Relaxed structures from a DFT study of N on C's site next to a vacancy of Si in SiC (F-43m)

They can include metastable forms and reference structures, such as a clean host or a free molecule. Learned potentials proposed many of the starting structures, and made any amorphous part.

A periodic cell (C127NSi127, charge +1), relaxed in HSE06:
255
Lattice="-8.6979 8.6979 8.6979 8.6979 -8.6979 8.6979 8.6979 8.6979 -8.6979" pbc="T T T"
Si 6.522 8.698 -6.524
C 11.956 5.437 -5.43
Si 6.525 6.524 -4.353
Si 4.35 4.349 -4.35
Si 8.694 4.352 -4.348
Si 10.863 6.528 -4.341
Si 8.695 8.699 -4.35
Si 6.52 10.873 -4.349
C 3.262 3.262 -3.262
C 7.608 3.262 -3.262
C 11.959 3.261 -3.263
C 5.438 5.437 -3.264
C 9.783 5.436 -3.261
C 3.26 7.609 -3.262
C 7.61 7.61 -3.263
C 5.434 9.782 -3.265
C 3.26 11.986 -3.238
Si 4.348 2.176 -2.175
Si 13.047 2.174 -2.173
Si 2.176 4.347 -2.172
Si 10.871 4.348 -2.174
Si 6.522 4.35 -2.175
Si 4.35 6.523 -2.175
Si 8.696 6.524 -2.173
Si 6.522 8.697 -2.174
Si 4.329 10.868 -2.174
Si 2.187 13.095 -2.161
C 3.26 1.087 -1.088
C 11.959 1.087 -1.087
C 1.087 3.262 -1.086
C 5.435 3.262 -1.088
C 9.782 3.259 -1.088
C 3.261 5.437 -1.087
C 7.61 5.436 -1.087
C 1.086 7.61 -1.088
C 5.436 7.61 -1.087
C 3.26 9.78 -1.088
C 1.11 11.986 -1.088
Si 2.181 15.21 -0.051
Si 4.346 0.005 -0.002
Si 13.047 0.001 0.001
Si 17.391 0.003 -0.003
Si 2.173 2.176 0
Si 6.522 2.177 -0.002
Si 10.873 2.176 -0.002
Si -0.001 4.349 0.002
Si 4.348 4.349 0
Si 8.697 4.349 0
Si 2.173 6.523 0.001
Si 6.523 6.522 0
Si 4.349 8.693 0.001
Si 8.705 8.688 0.004
Si 6.538 10.848 0.026
Si 2.174 10.868 -0.019
C 7.616 -1.08 1.098
C 11.958 -1.085 1.09
C 16.308 -1.087 1.085
C 1.085 1.087 1.084
C 5.434 1.086 1.085
C 9.783 1.087 1.089
C 14.132 1.088 1.089
C -1.089 3.262 1.089
C 3.261 3.262 1.087
C 7.609 3.26 1.087
C 11.958 3.261 1.088
C 1.084 5.437 1.09
C 5.435 5.436 1.087
C 9.785 5.434 1.087
C 3.261 7.61 1.088
C 7.613 7.606 1.088
C 1.084 9.782 1.086
C 5.444 9.771 1.096
C -1.084 11.962 1.085
C 1.108 14.137 1.061
C 3.168 11.84 1.209
Si 4.299 -2.151 2.199
Si 8.709 -2.174 2.175
Si 13.047 -2.175 2.174
Si 2.164 -0.004 2.165
Si 6.522 0.012 2.174
Si 10.874 0.005 2.177
Si -0.002 2.175 2.175
Si 4.346 2.177 2.174
Si 8.698 2.179 2.175
Si 13.046 2.176 2.176
Si -2.177 4.35 2.176
Si 6.522 4.349 2.173
Si 10.872 4.349 2.174
Si 2.173 4.35 2.174
Si -0.005 6.524 2.177
Si 4.348 6.522 2.175
Si 8.698 6.52 2.175
Si -2.176 8.698 2.174
Si 2.174 8.697 2.174
Si 6.529 8.685 2.181
Si 4.374 10.848 2.19
Si 0 10.873 2.172
Si -2.174 13.047 2.172
Si 2.17 13.064 2.174
Si 0.006 15.224 2.162
C 11.959 -3.262 3.261
C 7.621 -3.25 3.273
C 1.087 -1.089 3.258
C 5.446 -1.08 3.268
C 9.786 -1.084 3.264
C 14.133 -1.087 3.26
C -1.089 1.088 3.262
C 3.258 1.081 3.253
C 7.611 1.09 3.263
C 11.958 1.096 3.27
C -3.265 3.264 3.265
C 1.086 3.262 3.26
C 5.435 3.26 3.261
C 9.785 3.264 3.264
C -1.096 5.438 3.269
C 3.261 5.436 3.262
C 7.608 5.435 3.26
C 1.085 7.61 3.262
C 5.436 7.606 3.265
C -1.088 9.786 3.261
C 3.263 9.773 3.273
C 7.613 9.781 3.265
C -3.261 11.96 3.26
C 1.084 11.962 3.264
C 5.441 11.95 3.275
C -1.081 14.136 3.253
Si 10.875 -2.176 4.349
Si 13.044 -0.002 4.347
Si 2.17 2.174 4.346
Si 4.348 4.349 4.349
Si 0 4.352 4.345
Si 8.696 4.352 4.348
Si 2.175 6.524 4.348
Si -0.002 8.699 4.347
Si -2.175 10.873 4.347
Si 2.175 10.872 4.348
Si 4.35 -4.351 4.356
Si 8.71 -4.363 4.361
Si 6.523 -2.174 4.361
Si 4.335 0.009 4.357
Si 8.699 0.004 4.351
Si 6.523 2.179 4.35
Si 10.87 2.187 4.359
Si -2.187 6.526 4.356
Si 6.523 6.52 4.35
Si 4.352 8.688 4.356
Si 8.699 8.694 4.351
Si 6.531 10.859 4.363
C 7.611 -5.438 5.44
C 5.436 -3.262 5.436
C 9.785 -3.26 5.437
C 3.259 -1.087 5.438
C 7.612 -1.084 5.438
C 1.085 1.087 5.435
C 5.437 1.087 5.435
C 9.787 1.091 5.439
C -1.086 3.264 5.433
C 3.26 3.259 5.434
C 7.612 3.264 5.437
C 1.088 5.436 5.435
C 5.435 5.434 5.437
C 9.779 5.44 5.431
C -1.091 7.609 5.437
C 3.261 7.606 5.44
C 7.607 7.611 5.435
C -3.265 9.785 5.435
C 1.086 9.785 5.435
C 5.435 9.782 5.44
C -3.289 5.439 5.458
Si 8.698 -6.525 6.528
Si 6.523 -4.35 6.528
Si 4.348 -2.173 6.527
Si 8.697 -2.176 6.527
Si 2.171 0.001 6.527
Si 6.525 0.005 6.526
Si 10.87 -0.004 6.522
Si -0.002 2.174 6.524
Si 4.346 2.176 6.525
Si 8.707 2.187 6.522
Si 2.174 4.348 6.522
Si 6.523 4.349 6.524
Si -2.175 4.366 6.52
Si -4.401 6.512 6.53
Si 0.007 6.528 6.515
Si 4.349 6.521 6.526
Si 8.693 6.527 6.519
Si -2.185 8.694 6.514
Si 2.177 8.699 6.521
Si 6.523 8.696 6.527
Si -0.003 10.872 6.52
C -3.141 3.142 7.518
N -5.557 5.565 7.49
C 7.607 -7.608 7.612
C 5.435 -5.436 7.611
C 3.262 -3.263 7.61
C 7.61 -3.262 7.611
C 1.09 -1.092 7.611
C 5.438 -1.085 7.61
C -1.077 1.075 7.612
C 3.261 1.087 7.611
C 7.618 1.096 7.609
C 1.085 3.261 7.611
C 5.436 3.261 7.61
C -1.082 5.437 7.608
C 3.26 5.435 7.612
C 7.61 5.437 7.61
C -3.29 7.592 7.607
C 1.088 7.611 7.609
C 5.435 7.61 7.612
C -1.097 9.779 7.608
Si -2.151 6.546 8.649
Si 6.521 -6.522 8.7
Si 4.348 -4.349 8.698
Si 2.176 -2.177 8.699
Si 6.522 -2.175 8.699
Si 4.349 0.001 8.699
Si 8.695 -0.002 8.696
Si 2.175 2.174 8.699
Si 6.524 2.176 8.698
Si 0.006 4.347 8.699
Si 4.348 4.348 8.698
Si 8.698 4.351 8.695
Si 2.177 6.525 8.698
Si 6.522 6.523 8.698
Si 0.008 8.707 8.685
C 5.435 -3.262 9.785
C 3.263 -1.088 9.784
C 7.608 -1.087 9.785
C 1.09 1.084 9.785
C 5.437 1.088 9.784
C -1.075 3.252 9.791
C 3.261 3.262 9.784
C 1.087 5.436 9.786
C 5.436 5.436 9.784
C -5.44 7.592 9.757
C -3.066 5.612 9.982
Si 4.348 -2.175 10.872
Si 2.177 -0.002 10.872
Si 0.013 2.161 10.881
Si 4.35 2.176 10.871
Si -2.14 4.289 10.908
Si 2.178 4.348 10.873
C 3.26 -3.261 11.96
C 1.086 -1.086 11.957
C 5.433 -1.086 11.96
C 3.262 1.09 11.956
C 1.09 3.26 11.961
Si 4.345 -4.347 13.048
Si 2.17 -2.171 13.043
Si 4.346 0.003 13.042
Si 2.178 2.173 13.048
C 3.258 -1.078 14.126
C 1.085 1.091 14.133
Si 2.169 0.004 15.217
C 1.078 -1.078 16.305

A periodic cell (C127NSi127, net moment 1 μB), relaxed in r2SCAN:
255
Lattice="-8.7133 8.7133 8.7133 8.7133 -8.7133 8.7133 8.7133 8.7133 -8.7133" pbc="T T T"
C 7.625 7.625 -7.626
Si 6.535 8.714 -6.535
C 5.446 7.624 -5.447
Si 4.358 4.357 -4.357
Si 8.711 4.358 -4.355
Si 6.538 6.536 -4.36
C 3.269 3.268 -3.267
C 7.622 3.268 -3.267
C 5.448 5.447 -3.27
C 9.802 5.447 -3.268
C 3.267 7.623 -3.268
C 7.625 7.624 -3.269
C 5.443 9.8 -3.27
C 3.266 12.007 -3.243
Si 4.357 2.179 -2.178
Si 13.07 2.179 -2.179
Si 2.181 4.357 -2.176
Si 6.534 4.357 -2.178
Si 10.892 4.356 -2.18
Si 4.358 6.536 -2.179
Si 8.714 6.535 -2.178
Si 6.535 8.714 -2.177
Si 4.34 10.892 -2.171
Si 2.192 13.117 -2.162
C 3.267 1.09 -1.09
C 11.981 1.09 -1.09
C 1.089 3.268 -1.088
C 5.446 3.268 -1.089
C 9.801 3.266 -1.09
C 3.269 5.447 -1.088
C 7.624 5.446 -1.089
C 5.446 7.625 -1.089
C 3.264 9.797 -1.09
C 1.109 12.005 -1.09
Si 8.718 0.005 -0.001
Si 13.07 0.001 0.001
Si 2.178 2.179 0
Si 6.534 2.177 0
Si 10.893 2.181 0
Si -0.001 4.357 0.001
Si 4.357 4.357 0.001
Si 8.713 4.356 0
Si 2.177 6.535 0.001
Si 6.536 6.535 0
Si 4.358 8.713 0.002
Si 2.176 10.886 -0.012
Si 0.003 13.072 -0.002
C 7.634 -1.078 1.087
C 11.98 -1.086 1.092
C 1.089 1.089 1.088
C 5.444 1.087 1.087
C 9.806 1.094 1.089
C 14.158 1.091 1.091
C -1.091 3.269 1.091
C 3.267 3.268 1.089
C 7.624 3.267 1.089
C 11.982 3.269 1.09
C 1.086 5.447 1.092
C 5.446 5.446 1.089
C 9.804 5.444 1.089
C 3.267 7.624 1.09
C 7.627 7.62 1.09
C 1.079 9.793 1.087
C 5.453 9.792 1.097
C -1.086 11.983 1.087
C 1.11 14.161 1.063
C 3.158 11.849 1.208
Si 8.713 -2.177 2.179
Si 13.07 -2.178 2.178
Si 2.177 -0.01 2.166
Si 6.535 0 2.177
Si 10.892 0.005 2.182
Si 0 2.178 2.178
Si 4.356 2.177 2.177
Si 8.715 2.18 2.179
Si 13.07 2.181 2.181
Si -2.181 4.357 2.181
Si 2.178 4.357 2.178
Si 6.534 4.356 2.177
Si 10.893 4.357 2.179
Si -0.005 6.535 2.182
Si 4.357 6.535 2.179
Si 8.714 6.533 2.179
Si -2.18 8.712 2.179
Si 2.177 8.713 2.179
Si 6.54 8.706 2.183
Si 0 10.891 2.177
Si 4.376 10.878 2.188
Si -2.176 13.071 2.177
Si 2.181 13.081 2.175
Si 0.01 15.25 2.166
C 3.267 -3.267 3.267
C 7.637 -3.268 3.279
C 11.981 -3.267 3.267
C 1.091 -1.091 3.263
C 5.444 -1.083 3.271
C 9.804 -1.087 3.269
C -1.09 1.09 3.268
C 3.266 1.082 3.26
C 7.624 1.091 3.268
C 11.98 1.098 3.276
C -3.27 3.27 3.272
C 1.089 3.268 3.266
C 5.445 3.266 3.267
C 9.803 3.27 3.27
C -1.098 5.447 3.276
C 3.267 5.446 3.267
C 7.622 5.445 3.265
C -3.27 7.624 3.27
C 1.087 7.623 3.269
C 5.447 7.62 3.27
C -1.09 9.802 3.268
C 3.268 9.79 3.279
C -3.266 11.982 3.267
C 1.083 11.983 3.271
C -1.082 14.161 3.26
Si 8.72 -4.359 4.363
Si 2.178 -2.178 4.356
Si 6.536 -2.179 4.354
Si 10.892 -2.179 4.357
Si 0 0 4.355
Si 4.355 0.002 4.358
Si 8.714 0.002 4.357
Si 13.068 -0.001 4.356
Si -2.18 2.18 4.36
Si 2.177 2.175 4.353
Si 6.536 2.179 4.357
Si 10.89 2.191 4.368
Si -4.359 4.359 4.362
Si 0.001 4.359 4.356
Si 4.356 4.356 4.356
Si 8.711 4.36 4.355
Si -2.191 6.537 4.368
Si 2.179 6.535 4.357
Si 6.535 6.533 4.357
Si -0.002 8.713 4.357
Si 4.359 8.706 4.363
Si -2.179 10.891 4.357
Si 2.179 10.891 4.355
C 7.626 -5.446 5.448
C 5.446 -3.268 5.444
C 9.806 -3.268 5.45
C 3.267 -1.089 5.445
C 7.625 -1.088 5.446
C 1.089 1.089 5.445
C 5.445 1.092 5.447
C 9.804 1.093 5.448
C -1.086 3.27 5.443
C 3.267 3.265 5.444
C 7.625 3.27 5.446
C 1.09 5.447 5.446
C 5.445 5.444 5.447
C 9.795 5.448 5.44
C -1.093 7.623 5.448
C 3.268 7.621 5.45
C 7.621 7.626 5.445
C -3.269 9.802 5.446
C 1.088 9.802 5.446
C 5.447 9.801 5.448
C 3.268 11.981 5.443
C -3.293 5.448 5.47
Si 8.713 -6.534 6.537
Si 6.535 -4.357 6.534
Si 4.358 -2.178 6.533
Si 8.713 -2.179 6.535
Si 2.179 0 6.535
Si 6.538 0.004 6.534
Si 10.89 -0.003 6.534
Si -0.001 2.178 6.537
Si 4.356 2.179 6.536
Si 8.723 2.19 6.534
Si -2.179 4.373 6.543
Si 2.178 4.356 6.535
Si 6.535 4.357 6.536
Si 0.003 6.537 6.534
Si 4.357 6.533 6.537
Si 8.71 6.539 6.532
Si -2.19 8.704 6.534
Si 2.179 8.714 6.535
Si 6.534 8.714 6.537
Si -0.004 10.889 6.534
Si -4.404 6.523 6.551
C -3.149 3.149 7.53
N -5.574 5.575 7.498
C 7.621 -7.621 7.625
C 5.445 -5.445 7.624
C 3.269 -3.269 7.623
C 7.623 -3.268 7.624
C 1.093 -1.093 7.624
C 5.448 -1.087 7.623
C 9.801 -1.091 7.624
C -1.078 1.078 7.627
C 3.268 1.089 7.624
C 7.63 1.096 7.623
C 1.089 3.267 7.625
C 5.446 3.268 7.625
C -1.084 5.449 7.623
C 3.267 5.445 7.626
C 7.624 5.447 7.624
C -3.291 7.604 7.623
C 1.091 7.626 7.624
C 5.445 7.624 7.626
C -1.096 9.797 7.623
Si 8.711 -8.71 8.711
Si 6.533 -6.533 8.714
Si 4.357 -4.356 8.713
Si 2.181 -2.181 8.713
Si 6.533 -2.18 8.713
Si 0.007 -0.007 8.717
Si 4.358 0 8.713
Si 8.708 -0.004 8.712
Si -2.166 2.165 8.739
Si 2.179 2.178 8.714
Si 6.537 2.18 8.713
Si 0 4.356 8.715
Si 4.357 4.357 8.714
Si -6.522 6.523 8.667
Si -2.172 6.537 8.701
Si 2.178 6.536 8.715
Si 6.535 6.535 8.713
Si -4.359 8.711 8.711
C 5.445 -3.268 9.803
C 3.269 -1.09 9.803
C 7.62 -1.092 9.803
C 1.093 1.087 9.804
C 5.447 1.09 9.802
C -1.078 3.26 9.81
C 3.268 3.268 9.802
C 1.089 5.446 9.803
C 5.446 5.446 9.803
C -5.447 7.603 9.776
C -3.135 5.555 9.922
Si 4.356 -2.179 10.893
Si 2.181 0 10.892
Si 0.008 2.173 10.897
Si 4.357 2.18 10.891
Si -2.165 4.336 10.901
Si 2.179 4.357 10.892
Si -4.368 6.532 10.888
C 3.267 -3.267 11.983
C 1.088 -1.088 11.979
C -1.086 1.086 11.983
C 3.269 1.092 11.979
C -3.261 3.261 11.986
C 1.093 3.267 11.983
Si 2.174 -2.174 13.068
Si 0.001 0 13.071
Si 4.354 0.002 13.069
Si -2.174 2.174 13.075
Si 2.181 2.179 13.07
Si -4.355 4.355 13.067
C 3.265 -1.081 14.153
C 1.088 1.093 14.158
Si 2.174 0.004 15.245
C 1.081 -1.081 16.336

A periodic cell (C127NSi127, net moment 3 μB), relaxed in r2SCAN:
255
Lattice="-8.7133 8.7133 8.7133 8.7133 -8.7133 8.7133 8.7133 8.7133 -8.7133" pbc="T T T"
Si 6.537 8.709 -6.535
C 9.804 7.62 -5.448
Si 4.356 4.357 -4.356
Si 6.535 6.534 -4.358
Si 10.89 6.523 -4.366
Si 8.714 8.711 -4.358
C 3.268 3.267 -3.267
C 7.623 3.268 -3.266
C 11.98 3.267 -3.268
C 5.445 5.447 -3.267
C 9.803 5.443 -3.269
C 3.266 7.63 -3.26
C 7.625 7.622 -3.268
C 5.444 9.791 -3.277
Si 4.357 2.178 -2.179
Si 8.713 2.18 -2.179
Si 13.069 2.179 -2.179
Si 2.179 4.356 -2.177
Si 6.534 4.357 -2.178
Si 10.892 4.356 -2.179
Si 4.356 6.537 -2.177
Si 8.714 6.533 -2.179
Si 2.177 8.722 -2.167
Si 6.535 8.713 -2.179
Si 4.346 10.889 -2.183
C 7.626 1.092 -1.091
C 11.982 1.09 -1.089
C 16.333 1.092 -1.089
C 5.446 3.267 -1.089
C 9.803 3.269 -1.089
C 3.268 5.446 -1.089
C 7.623 5.447 -1.089
C 1.089 7.625 -1.087
C 5.444 7.627 -1.088
C 9.805 7.62 -1.089
C 3.266 9.822 -1.066
C 7.633 9.791 -1.088
C 1.109 11.98 -1.066
Si 8.72 0.007 -0.003
Si 13.07 -0.001 0
Si 2.178 2.177 -0.001
Si 6.535 2.178 -0.001
Si 10.894 2.181 0
Si 4.357 4.356 -0.001
Si 8.713 4.357 0
Si 2.179 6.535 0
Si 6.533 6.536 0
Si -0.001 8.712 0.002
Si 4.354 8.716 0.001
Si 2.194 10.907 0.041
Si 0.003 13.068 0.001
C 3.266 -1.087 1.09
C 7.636 -1.077 1.089
C 11.98 -1.09 1.089
C 1.088 1.09 1.089
C 5.446 1.088 1.089
C 9.806 1.093 1.089
C 14.161 1.087 1.09
C -1.09 3.268 1.089
C 3.268 3.267 1.088
C 7.623 3.267 1.089
C 11.982 3.269 1.09
C 1.089 5.445 1.088
C 5.445 5.446 1.088
C 9.8 5.448 1.09
C 3.267 7.624 1.089
C 7.616 7.63 1.09
C 1.084 9.798 1.09
C 5.422 9.822 1.09
C -1.089 11.98 1.089
C 1.109 14.136 1.09
C -1.083 16.33 1.09
N 3.147 11.86 1.209
Si 4.346 -2.173 2.181
Si 8.713 -2.178 2.179
Si 2.177 0.001 2.179
Si 6.535 0 2.179
Si 10.891 0 2.178
Si 0 2.179 2.178
Si 4.357 2.177 2.179
Si 8.713 2.178 2.178
Si 13.071 2.178 2.179
Si -2.178 4.357 2.179
Si 2.18 4.357 2.176
Si 6.533 4.356 2.177
Si 10.891 4.358 2.179
Si 0 6.535 2.176
Si 4.356 6.535 2.177
Si 8.709 6.538 2.179
Si 2.175 8.711 2.181
Si 6.523 8.722 2.179
Si -0.002 10.889 2.181
Si 4.315 10.907 2.162
Si 2.194 13.029 2.162
Si -2.179 13.07 2.177
Si 0.009 15.237 2.179
C 5.422 11.98 3.247
C 3.266 14.135 3.247
C 7.633 -3.269 3.278
C 11.98 -3.266 3.269
C 5.444 -1.08 3.278
C 9.803 -1.088 3.269
C 14.159 -1.093 3.265
C -1.088 1.087 3.266
C 3.267 1.09 3.268
C 7.625 1.09 3.269
C 11.98 1.088 3.266
C -3.267 3.267 3.268
C 1.092 3.268 3.264
C 5.447 3.267 3.269
C 9.801 3.267 3.266
C -1.087 5.447 3.265
C 3.269 5.445 3.267
C 7.62 5.446 3.265
C 1.088 7.622 3.268
C 5.443 7.625 3.267
C -1.091 9.802 3.268
C 3.266 9.798 3.272
C 7.62 9.804 3.265
C -3.268 11.982 3.267
C 1.084 11.979 3.272
C -1.088 14.157 3.267
Si 0.006 4.359 4.35
Si 6.523 10.89 4.347
Si 8.717 -4.358 4.361
Si 6.535 -2.178 4.357
Si 10.891 -2.176 4.361
Si 4.355 0.004 4.361
Si 8.714 0.001 4.359
Si 13.068 -0.005 4.352
Si -2.178 2.177 4.357
Si 2.178 2.179 4.356
Si 6.538 2.178 4.361
Si 10.891 2.177 4.355
Si -4.356 4.358 4.358
Si 4.357 4.356 4.357
Si 8.708 4.355 4.352
Si -2.175 6.539 4.351
Si 2.18 6.535 4.356
Si 6.533 6.536 4.355
Si 0 8.714 4.356
Si 4.354 8.712 4.357
Si 8.711 8.714 4.356
Si -2.179 10.893 4.356
Si 2.175 10.889 4.358
Si -0.001 13.067 4.357
Si 4.354 13.068 4.354
C 5.444 -3.269 5.443
C 9.805 -3.268 5.45
C 3.266 -1.097 5.439
C 7.624 -1.089 5.447
C 1.09 1.087 5.444
C 5.445 1.092 5.45
C 9.804 1.091 5.449
C -1.077 3.267 5.433
C 3.267 3.268 5.446
C 11.979 3.266 5.443
C 1.092 5.447 5.444
C 5.447 5.445 5.446
C 9.791 5.444 5.436
C -3.262 5.451 5.439
C -1.087 7.626 5.443
C 3.268 7.623 5.447
C 7.622 7.625 5.445
C -3.267 9.805 5.444
C 1.088 9.802 5.447
C 5.443 9.803 5.444
C 7.63 3.266 5.453
Si 6.533 -4.357 6.533
Si 4.356 -2.18 6.533
Si 8.714 -2.178 6.536
Si 2.177 -0.005 6.532
Si 6.535 0.001 6.536
Si -0.001 2.177 6.534
Si 4.356 2.18 6.536
Si 8.722 2.177 6.546
Si 10.889 4.346 6.53
Si -2.168 4.375 6.524
Si 2.177 4.357 6.535
Si 6.536 4.356 6.536
Si -4.339 6.546 6.523
Si 0.005 6.539 6.531
Si 4.357 6.534 6.535
Si 8.713 6.535 6.534
Si -2.175 8.719 6.531
Si 2.18 8.714 6.535
Si 6.533 8.714 6.534
C -3.137 3.146 7.493
C -5.568 5.577 7.492
C 5.445 -5.445 7.624
C 9.8 -5.447 7.622
C 3.268 -3.268 7.624
C 7.623 -3.268 7.623
C 5.445 -1.09 7.623
C 3.266 1.087 7.622
C 7.625 1.089 7.626
C 1.088 3.267 7.624
C 5.445 3.268 7.625
C 3.267 5.446 7.624
C 7.627 5.444 7.626
C -1.083 5.452 7.618
C -3.262 7.631 7.618
C 1.092 7.626 7.623
C 5.447 7.624 7.624
C 9.791 7.634 7.625
C -5.446 9.801 7.624
Si 8.708 -8.709 8.714
Si 6.533 -6.534 8.714
Si 4.357 -4.356 8.714
Si 8.712 -4.357 8.712
Si 2.179 -2.18 8.714
Si 6.534 -2.179 8.713
Si 0.004 -0.005 8.715
Si 4.356 -0.001 8.712
Si -2.174 2.175 8.724
Si 2.177 2.178 8.712
Si 6.535 2.179 8.713
Si -0.002 4.358 8.712
Si 4.356 4.357 8.713
Si -6.538 6.54 8.723
Si -2.168 6.546 8.695
Si 2.178 6.535 8.713
Si 6.536 6.533 8.713
Si -4.356 8.712 8.712
C 5.445 -3.268 9.803
C 3.267 -1.09 9.803
C 7.622 -1.091 9.801
C 1.09 1.088 9.803
C 5.445 1.09 9.801
C -1.087 3.266 9.804
C 3.266 3.269 9.801
C 1.088 5.446 9.802
C 5.445 5.445 9.801
C -3.137 5.577 9.925
Si 4.357 -2.178 10.892
Si 2.179 0 10.891
Si 6.535 0 10.89
Si 0.001 2.177 10.892
Si 4.356 2.181 10.889
Si -2.174 4.346 10.894
Si 2.177 4.358 10.892
Si 4.356 6.533 10.89
C 3.267 -3.267 11.982
C 1.087 -1.088 11.98
C 5.447 -1.087 11.978
C 3.267 1.093 11.977
C 1.09 3.267 11.981
Si 2.177 -2.178 13.07
Si 4.359 0.007 13.063
Si 2.179 2.178 13.069
C 3.267 -1.077 14.146
C 1.087 1.09 14.158
C -1.097 3.266 14.153
Si 2.177 0 15.247
Si -0.005 2.178 15.245
